Calculated properties

With HSE06 on r²SCAN geometries, we obtain for a Ga atom (bonded to 4 O at 1.81 to 1.92 Å) in InGaZnO4 (amorphous, quench rate = 3 K/ps) (no defects, quench #3) (remark: such values missed their lab check; a learned potential made the glass) a quadrupole coupling C_Q of ⁷¹Ga of 17.1 MHz.